DFT results

a-TiO2 with an OH site density of 4.1 sites/nm², reaction O-H* + MoCp2H2 → O-MoH(C5H5)2* + H2 (MoCp2H2 = bis(cyclopentadienyl)dihydridomolybdenum), supercell area 1.46 nm², p_gas = 10 Pa / transition-state theory on optB88-vdW//r²SCAN+rVV10 (remark: not checked against measurements; one patch of a glass that a learned potential made) / decadic logarithm of the rate constant for release of the gaseous product from the surface in s⁻¹ at 250 °C: 12.4
carborundum (F-43m), (110) antiphase boundary, with a lateral rigid-body shift off the ideal structure, periodically repeated every 30 Å / r2SCAN (remark: not checked against measurements; a shift away from the gap comes only from the repetition; not converged with the faults' spacing) / calculated band gap reduction: 0.839 eV / ΔE_VBM (E_VBM minus that of the perfect crystal): 0.859 eV / conduction-band-edge shift with respect to the defect-free crystal, ΔE_CBM: 0.020 eV